According to r2SCAN, a (100) film of In2Te (about 9 Å thick, with Au for the outermost In) has a density of states within about 0.2 eV of the Fermi level of 0.520 states/eV per atom.
At the PBEsol level, the As1 Fe3 (10$\bar{1}$0) surface (P6$_3$/mmc) (8.7 Å film) shows a work function of 4.60 eV.
According to r2SCAN, a Co$_{Ni}$ center in Cu5 Ni2 Pt1 (Pbam) (1 in 8) has a substitution energy of 0.24 eV.
At the r2SCAN level, a V$_{Nb}^{0}$ center in In1 Mg2 Nb1 Rh4 (P4/mmm) (32-atom cell) shows a density of states within about 0.4 eV of the Fermi level of 0.319 states/eV per atom.
At the r2SCAN level, a neutral Re vacancy in a sheet of ReOF2 (32-atom cell) shows a height between the outermost atoms of 5.071 Å, a mean outward shift of the defect site's first shell of neighbours of -0.508 Å and a largest shift of a host atom of 3.291 Å.
At the rev-vdW-DF2 level, a Pt$_{Pd}$ center (13-fold site) in B1 Pd3 (Pnma) (1 in 24) (remark: doubtful: it includes the strain energy of another functional's geometry) shows a substitution energy of -0.01 eV.
According to r2SCAN, B1 Mn6 Si2 (P$\bar{6}$2m) has a magnetic moment of 1.99 μB per atom.
According to PET-OMat-S (machine-learned potential), Co2 Mo2 W1 (I4mm) has an elastic constant C44 of 83.51 GPa, a Poisson's ratio (Hill average) of 0.348, a longitudinal speed of sound in a polycrystal of 5.375 km/s, a transverse speed of sound in a polycrystal of 2.594 km/s and an elastic Debye temperature of 362.1 K.
At the r2SCAN level, the (001) surface of Hf2Zr3C2N3 (I4/mmm) (11.4 Å film) shows a surface energy of 1.38 J/m².
At the MS-PBEl level, As1 Ga3 In2 P4 (Cm) shows an electron effective mass of 0.08 electron masses.
At the r2SCAN level, the C3 Ti2 W2 (010) surface (C2/m) (7.6 Å film) shows a surface energy of 3.44 J/m².
At the BEEF-vdW level, MnRuIn2Sn2 (P4212) shows a magnetic moment of 0.50 μB per atom.